Simulation summary

crystal; symmetry; functional; result
MgNiGe2; Cmcm; r²SCAN; "imaginary part of the interband dielectric function at 3 eV 18; imaginary part of the interband dielectric function at 5 eV 9.7"
Ca2PtSi2; C2/m; r²SCAN; "imaginary part of the interband dielectric function at 0.5 eV 44; imaginary part of the interband dielectric function at 0.75 eV 38; imaginary part of the interband dielectric function at 1 eV 29; imaginary part of the interband dielectric function at 1.25 eV 22; imaginary part of the interband dielectric function at 1.5 eV 15; imaginary part of the interband dielectric function at 2 eV 14"
ordered Mg₂NiGa₀.₅Al₀.₅; P6̄m2; r²SCAN; "imaginary part of the interband dielectric function at 3 eV 23; imaginary part of the interband dielectric function at 5 eV 5.3"
RhMn₃; I4/mmm; r²SCAN; "imaginary part of the interband dielectric function at 3 eV 19; imaginary part of the interband dielectric function at 5 eV 7.7"
Sc₆PS₄; Cmcm; r²SCAN; "imaginary part of the interband dielectric function at 0.5 eV 64; imaginary part of the interband dielectric function at 0.75 eV 45; imaginary part of the interband dielectric function at 1 eV 36; imaginary part of the interband dielectric function at 1.25 eV 23; imaginary part of the interband dielectric function at 1.5 eV 14; imaginary part of the interband dielectric function at 2 eV 9.6"
TiTaCo2; P4/mmm; r²SCAN; "imaginary part of the interband dielectric function at 3 eV 23; imaginary part of the interband dielectric function at 5 eV 12"
SrNi3Ga2; P6/mmm; r²SCAN; "imaginary part of the interband dielectric function at 0.5 eV 52; imaginary part of the interband dielectric function at 0.75 eV 46; imaginary part of the interband dielectric function at 1 eV 50; imaginary part of the interband dielectric function at 1.25 eV 31; imaginary part of the interband dielectric function at 1.5 eV 20; imaginary part of the interband dielectric function at 2 eV 8.9"
Nb₄LiO₆; Pmmm; r²SCAN; "imaginary part of the interband dielectric function at 3 eV 10; imaginary part of the interband dielectric function at 5 eV 7.3"
Cd₂Dy; P6/mmm; r²SCAN; "imaginary part of the interband dielectric function at 3 eV 12; imaginary part of the interband dielectric function at 5 eV 7.2"
ordered ScSe₀.₅S₀.₅; R3̄m; r²SCAN; "imaginary part of the interband dielectric function at 0.5 eV 53; imaginary part of the interband dielectric function at 0.75 eV 14; imaginary part of the interband dielectric function at 1 eV 8.8; imaginary part of the interband dielectric function at 1.25 eV 13; imaginary part of the interband dielectric function at 1.5 eV 23; imaginary part of the interband dielectric function at 2 eV 6.5"
SnAuSr₂; P4/mmm; r²SCAN; "imaginary part of the interband dielectric function at 3 eV 7.3; imaginary part of the interband dielectric function at 5 eV 4.8"
Mg2Ir2In; Immm; r²SCAN; "imaginary part of the interband dielectric function at 0.5 eV 24; imaginary part of the interband dielectric function at 0.75 eV 18; imaginary part of the interband dielectric function at 1 eV 19; imaginary part of the interband dielectric function at 1.25 eV 25; imaginary part of the interband dielectric function at 1.5 eV 27; imaginary part of the interband dielectric function at 2 eV 20"